| formula | system | theory | remark | result |
|---|---|---|---|---|
| a-InGaZnO4 at a low density of 5.53 g/cm³ | O atom (neighbours Zn at 1.91 Å (which has 4 O), Ga at 1.92 Å (5 O), Zn at 2.00 Å (4 O), Ga at 2.09 Å (4 O); 2.44 Å from the defect) at interstitial H (charge -1; as H on metal; nearest metals Ga at 1.6 Å, Zn at 2.0 Å, Ga at 2.6 Å, Zn at 3.1 Å and In at 3.2 Å) | r2SCAN | such values missed their lab check; a learned potential made the glass; usually not the lowest form at this charge | ¹⁷O NMR quadrupolar coupling parameter C_Q 2.60 MHz; EFG tensor asymmetry 0.20 |
| non-crystalline In–Ga–Zn oxide with [In]:[Ga]:[Zn] = 1:3:6 | O atom (bonded to 2 In and 2 Zn; 3.16 Å from the defect) at an O vacancy (charge 0; the missing O was bonded to 2 In, 1 Ga and 1 Zn; nearest metals Zn at 1.8 Å, In at 1.8 Å, Ga at 2.3 Å, In at 2.6 Å and Zn at 3.3 Å) | HSE06 on r²SCAN geometries | such values missed their lab check; a learned potential made the glass; it may ionize in a larger cell | ¹⁷O NMR quadrupolar coupling parameter C_Q -1.27 MHz |
| amorphous InZnO_x (In/Zn = 1/2) | O atom (of a hydroxyl; neighbours Zn at 2.04 Å (which has 4 O), Zn at 2.06 Å (3 O), Zn at 2.10 Å (5 O); H at 0.970 Å; 0.97 Å from the defect) at interstitial H (charge -1; as a hydroxyl; nearest metals Zn at 2.5 Å, Zn at 2.5 Å, Zn at 2.6 Å, Zn at 2.6 Å and In at 2.7 Å) | LAK on r²SCAN geometries | such values missed their lab check; a learned potential made the glass; it may ionize in a larger cell; metals trap two of the electrons, and in HSE06 such forms are almost never as stable as charge +1 | ¹⁷O NMR quadrupolar coupling parameter C_Q -6.92 MHz; EFG tensor asymmetry 0.25 |
| non-crystalline In–Ga–Zn oxide with [In]:[Ga]:[Zn] = 2:1:2 | O atom (bonded to 2 In and 2 Zn; to 2 In, 1 Ga and 1 Zn without the defect; 2.80 Å from the defect) at an O vacancy holding one H (charge -1; as H on metal; the missing O was bonded to 2 Ga and 1 Zn; nearest metals Zn at 1.7 Å, Ga at 1.8 Å, Ga at 2.6 Å, Zn at 2.9 Å and In at 3.2 Å) | LAK on r²SCAN geometries | such values missed their lab check; a learned potential made the glass; it may ionize in a larger cell; metals trap two of the electrons, and in HSE06 such forms are almost never as stable as charge +1; includes a lasting rearrangement of the glass | ¹⁷O NMR quadrupolar coupling parameter C_Q 1.79 MHz |
| non-crystalline In–Ga–Zn oxide with [In]:[Ga]:[Zn] = 3:1:1 | O atom (bonded to 2 In, 1 Ga and 1 Zn; 3.62 Å from the defect) at interstitial H (charge +1; as a hydroxyl; nearest metals In at 2.4 Å, In at 2.8 Å, Zn at 2.8 Å, In at 2.8 Å and In at 2.9 Å) | r2SCAN | such values missed their lab check; a learned potential made the glass; the sign means little, as η is near 1 | ¹⁷O NMR quadrupolar coupling parameter C_Q 1.24 MHz; EFG tensor asymmetry 0.98 |
| amorphous InGaO_x (In/Ga = 3/1) | O atom (bonded to 3 In and 1 Ga; 3.56 Å from the defect) at interstitial H (charge -1; as a hydroxyl; nearest metals In at 2.7 Å, In at 2.7 Å, In at 2.7 Å, In at 2.8 Å and In at 2.9 Å) | HSE06 on r²SCAN geometries | such values missed their lab check; a learned potential made the glass; it may ionize in a larger cell; metals trap two of the electrons, and in HSE06 such forms are almost never as stable as charge +1 | ¹⁷O NMR quadrupolar coupling parameter C_Q 3.41 MHz |
| amorphous InGaO_x (In/Ga = 1/2) | O atom (bonded to 2 In and 1 Ga at 2.02 to 2.07 Å), defect-free, quenched sample 1 | r²SCAN with semicore states | such values missed their lab check; a learned potential made the glass | ¹⁷O NMR quadrupolar coupling parameter C_Q 5.34 MHz |
| amorphous InZnO_x (In/Zn = 2/1) | O atom (bonded to 3 In and 1 Zn; 2.73 Å from the defect) at an O vacancy holding one H (charge +1; as H on metal; the missing O was bonded to 3 In and 1 Zn; nearest metals Zn at 1.8 Å, In at 2.1 Å, In at 2.3 Å, In at 2.6 Å and In at 3.4 Å) | r2SCAN | such values missed their lab check; a learned potential made the glass | ¹⁷O NMR quadrupolar coupling parameter C_Q -1.52 MHz; EFG tensor asymmetry 0.16 |
| amorphous In-Ga-Zn oxide (In:Ga:Zn = 3:1:2) | O atom (bonded to 1 Ga and 3 Zn; 2.55 Å from the defect) at an O vacancy (charge 0; the missing O was bonded to 1 In, 1 Ga and 2 Zn; nearest metals Ga at 1.8 Å, Zn at 1.9 Å, Zn at 2.4 Å, In at 2.5 Å and In at 3.4 Å) | r2SCAN | such values missed their lab check; a learned potential made the glass | ¹⁷O NMR quadrupolar coupling parameter C_Q 4.49 MHz; EFG tensor asymmetry 0.32 |
| amorphous Ga-Zn oxide (Ga:Zn = 1:5) | O atom (bonded to 1 Ga and 3 Zn; 2.52 Å from the defect) at interstitial H (charge -1; as a hydroxyl; nearest metals Zn at 2.4 Å, Zn at 2.4 Å, Zn at 2.4 Å, Ga at 2.9 Å and Zn at 2.9 Å) | r2SCAN | such values missed their lab check; a learned potential made the glass; metals trap two of the electrons, and in HSE06 such forms are almost never as stable as charge +1 | ¹⁷O NMR quadrupolar coupling parameter C_Q 3.15 MHz; EFG tensor asymmetry 0.21 |
| non-crystalline In–Ga–Zn oxide with [In]:[Ga]:[Zn] = 1:3:2 | O atom (bonded to 1 Ga and 3 Zn at 1.87 to 2.43 Å), defect-free, quenched sample 7 | LAK on r²SCAN geometries | such values missed their lab check; a learned potential made the glass | ¹⁷O NMR quadrupolar coupling parameter C_Q 2.65 MHz |
| amorphous InZnO_x (In/Zn = 1/3) | O atom (bonded to 1 In and 3 Zn at 1.99 to 2.22 Å), defect-free, quenched sample 3 | LAK on r²SCAN geometries | such values missed their lab check; a learned potential made the glass | ¹⁷O NMR quadrupolar coupling parameter C_Q -1.54 MHz |